Simulation summary

Task: estimate the DFT (LDA) result for monoclinic BaZrAs2O8 (C2/m, monoclinic) (remark: doubtful: it includes the strain energy of another functional's geometry).
Answer: E_form -2.42 eV per atom